Calculated properties

Formula  Space group  Case  Functional  Remark  Surface energy [J/m²]
Ga2AlP2As  P3m1  (11-20) face, film thickness 5.9 Å  DFT-PBE  -  0.77
Hf3ZrN4  Imm2  (100) surface, 7.8 Å film  DFT-r2SCAN  doubtful: it includes the strain energy of another functional's geometry  2.78
quartz-type germanium(IV) oxide  -  (0001) face, film thickness 9.5 Å  rigid-ion Morse (force field)  -  1.22
Ni-Cu compound NiCu2  I4/mmm  (001) face, film thickness 21.1 Å  SevenNet-l3i5 (machine-learned potential)  -  1.47